Formula & Symmetry & System & Method & Remark & Result \\
\hline
monoclinic calcium zinc silicide CaZnSi & No. 12 & with the lattice vectors of CaZnAl & PBEsol & - & density of states within about 0.2 eV of the Fermi level 0.313 states/eV per atom; Drude plasma energy (mean over directions) 3.036 eV; resistivity times mean free path, ρλ (mean over directions) 28.91 10⁻¹⁶ Ω m² \\
trigonal barium iridium rhodium oxide BaIrRhO$_6$ & No. 149 & uniaxial strain ε = +0.5% along [0001] & rev-vdW-DF2 & - & density of states within about 0.2 eV of the Fermi level 0.659 states/eV per atom \\
Y3PdAl5 & P-62m & - & PBEsol & - & density of states within about 0.2 eV of the Fermi level 0.319 states/eV per atom; shear modulus (Hill average) 62.53 GPa; Young's modulus (Hill average) 152.2 GPa; elastic constant C11 158.2 GPa; elastic constant C12 52.22 GPa; elastic constant C13 58.49 GPa \\
tetragonal titanium zirconium antimonide TiZrSb & No. 107 & - & r2SCAN+SOC & - & density of states within about 0.2 eV of the Fermi level 0.996 states/eV per atom; mean Fermi velocity 2.338 10⁵ m/s \\
tetragonal La$_2$Rh$_4$NiPdB$_2$ & No. 139 & - & r2SCAN & - & density of states within about 0.2 eV of the Fermi level 0.163 states/eV per atom \\
orthorhombic CdMn$_2$NAs & No. 63 & - & r2SCAN & doubtful: it relaxed to a cell whose proportions differ from the given one's by over 8% & density of states within about 0.2 eV of the Fermi level 0.211 states/eV per atom; largest spin moment on one atom 3.451 μB \\
InScAu2Si2 & P-6m2 & - & PBEsol & - & density of states within about 0.2 eV of the Fermi level 0.380 states/eV per atom; shear modulus (Hill average) 49.47 GPa; Young's modulus (Hill average) 128.8 GPa; elastic constant C11 210.3 GPa; elastic constant C12 100.0 GPa; elastic constant C13 59.57 GPa \\
monoclinic intermetallic WNbRuCu & No. 10 & - & BEEF-vdW & - & density of states within about 0.2 eV of the Fermi level 0.731 states/eV per atom; mean Fermi velocity 4.380 10⁵ m/s \\
tetragonal intermetallic BaMgAg & No. 139 & - & rSCAN & - & density of states within about 0.2 eV of the Fermi level 0.749 states/eV per atom \\
tetragonal intermetallic MgCuZn$_2$ & No. 119 & - & WC & - & density of states within about 0.2 eV of the Fermi level 0.247 states/eV per atom; mean Fermi velocity 11.30 10⁵ m/s \\
cubic intermetallic CaAgLaGa & No. 216 & - & OFR2 & - & density of states within about 0.2 eV of the Fermi level 0.629 states/eV per atom; mean Fermi velocity 4.433 10⁵ m/s \\
tetragonal copper gallium germanide CuGaGe & No. 129 & - & HSE06 & - & density of states within about 0.2 eV of the Fermi level 0.317 states/eV per atom \\